Computed values

trigonal Ge₅Si₁₀C [No. 156], -1% biaxial strain in the (0001) plane | r2SCAN | density of electronic states g(E) within roughly 0.4 eV on either side of the Fermi level 0.056 states/eV per atom | strain energy per atom 2.929 meV/atom | half-trace of the in-plane stress tensor (compression negative) -2.366 GPa
tetragonal K₂MnCl₄Br₂ [No. 139] | LDA | average electron effective mass 0.64 m0
orthorhombic Ga₂SbAs [No. 65] | r2SCAN | atomic volume 27.2 Å³ per atom
hexagonal calcium lithium arsenide (CaLiAs) [No. 187] | SCAN+rVV10 | formation enthalpy -1.05 eV/atom
cubic Mn₄FeRu₃Ni₄Sn₄ [No. 215] | HSE06 | magnetic moment 1.30 μB/atom
monoclinic manganese iodide (MnI₂) [No. 12] | rVV10 (remark: doubtful) | average electron effective mass 1.42 m0
monoclinic SrGe₂I₆ [No. 12], +2% biaxial strain in the (001) plane | LDA | average electron effective mass 0.45 m0
trigonal hafnium zirconium indium carbide (Hf₃ZrIn₂C₂) [No. 164], P-3m1 order with 0% unlike pairs | BEEF-vdW (remark: doubtful: it includes the strain energy of another functional's geometry) | formation enthalpy -0.71 eV/atom
Mo₂GaC MAX phase [No. 194], +4.5% shear strain between [1-100] and [11-20] | mBEEF | density of electronic states g(E) within roughly 0.2 eV on either side of the Fermi level 0.541 states/eV per atom
orthorhombic intermetallic BaZnCdGa₂ [No. 44], on the lattice of BaZnInGa2 | HSE06 | K_0 44 GPa
monoclinic potassium actinium bismuth sulfide (K₂AcBiS₄) [No. 10], on the lattice of K2AcBiSe4 | r²SCAN-L (remark: doubtful) | hole eff. mass (directional harmonic avg.) 1.211 m0
orthorhombic ScGeNO₂ [No. 74] | LDA (remark: doubtful: it includes the strain energy of another functional's geometry) | formation enthalpy -2.03 eV/atom
tetragonal gold(II) sulfate (AuSO₄) [No. 82] | AM05 (remark: without LO-TO splitting) | maximum zone-center phonon frequency (no LO-TO splitting) 972 cm⁻¹
cubic intermetallic Ti₆PtIn [No. 200], at 6 GPa | HSE06 | theoretical bandgap 0.00 eV
rhombohedral cesium potassium gold antimonide (CsK₂Au₃Sb₂) [No. 166] | r²SCAN+D3(BJ) | optical absorption threshold at 10 per micron 1.779 eV | power reflection coefficient at 589 nm 42.48 % | index of refraction at 589 nm 4.184 | optical constant k at λ = 589 nm 1.490 | index of refraction at 193 nm 1.331 | optical constant k at λ = 193 nm 1.283
monoclinic InGeP [No. 8] | HSE06 | theoretical bandgap 0.00 eV
rhombohedral strontium ruthenium oxide (Sr₃RuO₆) [No. 148] | PBEsol | magnetic moment 0.20 μB/atom
tetragonal intermetallic Cr₂NiZn [No. 123] | HSE06 | theoretical bandgap 0.00 eV
tetragonal intermetallic Mg₃LiHg₂ [No. 123] | PET-OMat-S (machine-learned potential) | single-crystal elastic constant C44 23.46 GPa | Poisson's ratio ν_H in the Hill approximation 0.318 | polycrystalline longitudinal sound velocity 2.996 km s⁻¹ | shear sound speed (polycrystalline) 1.547 km s⁻¹ | Debye temperature (elastic) 187.6 K
tetragonal cesium sodium zinc phosphide (CsNaZn₂P₂) [No. 99] | HSE06 | formation enthalpy -0.44 eV/atom
Cu2Ge [Fm-3m] | r2SCAN | atomic volume 14.8 Å³ per atom
cubic intermetallic MgRuIrSn [No. 216] | r2SCAN | atomic volume 15.6 Å³ per atom
SrW2S6 [C2/m] | LDA (remark: doubtful: it includes the strain energy of another functional's geometry) | formation enthalpy -0.94 eV/atom
trigonal ScBi₃Sb₂S₉ [No. 156] | vdW-DF-C09 | average electron effective mass 0.25 m0